Crystal & Space group & System & Theory & Remark & Specific surface energy [J/m^2] \\
\hline
RuCuAl4 & No. 166 & (11-20) surface, 8.2 Å thick & DFT (r2SCAN) & doubtful: it includes the strain energy of another functional's geometry & 1.46 \\